{"compound": "PdNi4S8", "space_group": "F-43m", "method": "PBEsol", "polycrystalline Poisson's ratio ν (Hill average)": 0.369, "polycrystalline longitudinal sound velocity [km s⁻¹]": 5.026, "S-wave velocity of the polycrystalline material [km s⁻¹]": 2.290, "elastic-constant Debye temperature TD [K]": 303.6}
{"compound": "SiSO", "space_group": "I2_12_12_1", "method": "MACE-MPA-0 (machine-learned potential)", "V/N [Å³/atom]": 18.6}
{"compound": "Ca2Ru2O7", "space_group": "I4_1/amd", "system": "Ga-on-Ca substitution (Ga_Ca), 1 of 8 replaced", "method": "r2SCAN-L", "remark": "doubtful: it includes the strain energy of another functional's geometry", "substitutional energy [eV]": 1.58}
{"compound": "WPdAu3", "space_group": "Cm", "method": "PBEsol", "V/N [Å³/atom]": 16.0}
{"compound": "HfZrRuCo", "space_group": "F-43m", "method": "PBEsol+DMFT", "largest lasting magnetic moment of any d shell in the paramagnetic regime [μ_B]": 0.637, "max. d-shell μ_inst [μ_B]": 1.516, "m*/m_band": 1.927}
{"compound": "Ag2ZrCl6", "space_group": "R-3", "system": "(0001) face, 17.5 Å thick film", "method": "HSE12s", "calculated Eg [eV]": 4.15}
{"compound": "VCrPd14", "space_group": "P4/mmm", "system": "neutral vacancy on the Pd sublattice (v_Pd) (site 5 of 5), supercell size: 32 atoms", "method": "PBEsol", "remark": "doubtful", "D(E) averaged from about 0.4 eV below to about 0.4 eV above EF [states/eV per atom]": 1.193, "spin polarization near EF [%]": 8.73, "total spin magnetic moment of the cell [μ_B]": 4.024, "maximum local spin moment [μ_B]": 2.699}
{"compound": "RhNiP", "space_group": "P-62m", "system": "(10-10) face, 5.1 Å thick film", "method": "r2SCAN", "E_surf [J/m^2]": 1.67}
{"compound": "wurtzite-stannite MgCu2SiS4", "system": "W-on-Mg substitution (W_Mg), 1 of 4 replaced", "method": "r2SCAN", "total spin magnetic moment of the cell [μ_B]": 2, "maximum local spin moment [μ_B]": 0.972}
{"compound": "NbTe4", "space_group": "P4/mcc", "method": "SCAN", "ΔEf [eV atom⁻¹]": -0.35}
{"compound": "Ba5Ca", "space_group": "P4/mmm", "system": "(101) surface, 13.7 Å film", "method": "r2SCAN+SOC", "work function Φ [eV]": 2.25}
{"compound": "SnGe13", "space_group": "P1", "system": "Ga-on-Ge substitution (Ga_Ge) (site 12 of 13), 1 of 26 replaced", "method": "GFN1-xTB (tight binding)", "D(E) averaged from about 0.4 eV below to about 0.4 eV above EF [states/eV per atom]": 0.162}
{"compound": "IrCo2Al", "space_group": "P4/mmm", "system": "(110) face, 5.5 Å thick film", "method": "LDA", "remark": "doubtful: it includes the strain energy of another functional's geometry", "E_surf [J/m^2]": 3.39}
{"compound": "Ag4Au4Al", "space_group": "Cm", "method": "SG4", "D(E) averaged from about 0.4 eV below to about 0.4 eV above EF [states/eV per atom]": 0.298}
{"compound": "Cs3RbAg2P2", "space_group": "Pm", "system": "neutral Rb-on-Ag antisite, 32-atom cell", "method": "r2SCAN", "maximum atomic displacement in the host lattice [Å]": 0.438}
{"compound": "Nb2W", "space_group": "I4/mmm", "system": "(001) face, 4.9 Å thick film", "method": "HSE03", "work function Φ [eV]": 3.45}